Computed values

At the PBEsol level, In4MnRh5 [P4/mmm] shows an electronic DOS in a window of about ±0.2 eV centered on the Fermi energy of 0.431 states/eV per atom, a spin polarization ratio near the Fermi energy of 15.33 %, a VRH shear modulus G of 63.97 GPa, a Young's modulus E in the Hill approximation of 171.4 GPa, a C11 of 227.8 GPa and a C12 of 144.0 GPa.

At the PBEsol level, CuTi2V3 [R-3m] shows an electronic DOS in a window of about ±0.4 eV centered on the Fermi energy of 1.179 states/eV per atom.